First-principles data

With optB88-vdW, we obtain for hexagonal TiFeAs [P6̄2m, no. 189] a D(E) averaged from about 0.4 eV below to about 0.4 eV above EF of 0.837 states/eV per atom.
With DFT-HSE06, we obtain for a platinum dopant on a palladium site (Pt(Pd)) (next to 2 Pd, 6 Ru and 4 Ta) in orthorhombic Ta₂Ru₃Pd₃ [Pmmm, no. 47] (sublattice concentration 1/12) a D(E) averaged from about 0.4 eV below to about 0.4 eV above EF of 0.440 states/eV per atom.
With DFT-r2SCAN, we obtain for a rhodium dopant on a cobalt site (Rh(Co)) (next to 12 Co) in cubic Co₇Al [Fm3̄m, no. 225] (sublattice concentration 1/28) a D(E) averaged from about 0.4 eV below to about 0.4 eV above EF of 0.708 states/eV per atom, a degree of spin polarisation around EF of -53.03 %, a net μ_spin per cell of 44.88 μB and a largest single-site spin moment (m_max) of 1.813 μB.
With BLYP, we obtain for cubic TiIrAl₃ [Pm3̄m, no. 221] a D(E) averaged from about 0.4 eV below to about 0.4 eV above EF of 0.844 states/eV per atom, a degree of spin polarisation around EF of 25.03 % and a largest single-site spin moment (m_max) of 0.545 μB.
With HISS, we obtain for an arsenic dopant on a phosphorus site (As(P)) in tetragonal AgCuPS₄ [I4̄, no. 82] (sublattice concentration 1/5) a D(E) averaged from about 0.4 eV below to about 0.4 eV above EF of 0.480 states/eV per atom.
Calculations on a neutral nitrogen interstitial defect (Nᵢ) in orthorhombic Hf₂Ga₂Al [Fdd2, no. 43] (30-site supercell) with DFT-r2SCAN yield a D(E) averaged from about 0.4 eV below to about 0.4 eV above EF of 0.373 states/eV per atom.
With r²SCAN+rVV10, we obtain for the neutral tellurium vacancy (V(Te)) (site 4 of 5) in trigonal ordered PtS₀.₂Se₀.₈Te [P3m1, no. 156] (45-site supercell) a D(E) averaged from about 0.4 eV below to about 0.4 eV above EF of 0.335 states/eV per atom.
Calculations on a neutral Fe vacancy (site 1 of 3) in Sr4RuFe3O12 [P4/mmm] (40-atom cell) with DFT-r2SCAN (remark: doubtful) yield a D(E) averaged from about 0.4 eV below to about 0.4 eV above EF of 0.213 states/eV per atom and a net μ_spin per cell of 23.87 μB.
With DFT-HSE06, we obtain for a carbon dopant on a nitrogen site (C(N)) in tetragonal BaPdN [P4₂/mmc, no. 131] (sublattice concentration 1/8) a D(E) averaged from about 0.4 eV below to about 0.4 eV above EF of 0.342 states/eV per atom.
With DFT-HSE06, we obtain for orthorhombic MgRhSi₂ [Cmcm, no. 63] a D(E) averaged from about 0.4 eV below to about 0.4 eV above EF of 0.223 states/eV per atom.
Calculations on a neutral hafnium-on-titanium antisite (Hf(Ti)) in orthorhombic Hf₂Ti₂Al₃ [Cmmm, no. 65] (28-site supercell) with DFT-HSE06 yield a D(E) averaged from about 0.4 eV below to about 0.4 eV above EF of 0.389 states/eV per atom.
With DFT-r2SCAN, we obtain for Ir substituting for Hf in 1T-HfTe2 [P-3m1] (1 in 9) a D(E) averaged from about 0.4 eV below to about 0.4 eV above EF of 0.214 states/eV per atom.
With DFT-PBEsol, we obtain for an oxygen dopant on a nitrogen site (O(N)) (site 4 of 6) in monoclinic TiVW₄N₆ [Pm, no. 6] (sublattice concentration 1/12) a D(E) averaged from about 0.4 eV below to about 0.4 eV above EF of 0.471 states/eV per atom.
Calculations on AlFe9Si6 [C2/m] (far pair) with DFT-HSE06 yield a D(E) averaged from about 0.4 eV below to about 0.4 eV above EF of 0.228 states/eV per atom, a degree of spin polarisation around EF of -23.76 % and a largest single-site spin moment (m_max) of 2.611 μB.
Calculations on a neutral N vacancy in Ga2NAs [R3m] (28-atom cell) with DFT-r2SCAN (remark: doubtful) yield a D(E) averaged from about 0.4 eV below to about 0.4 eV above EF of 0.153 states/eV per atom.
With DFT-PBEsol, we obtain for a neutral Mo vacancy (site 1 of 4) in Mo4C3 [R3m] (28-atom cell) a D(E) averaged from about 0.4 eV below to about 0.4 eV above EF of 0.547 states/eV per atom.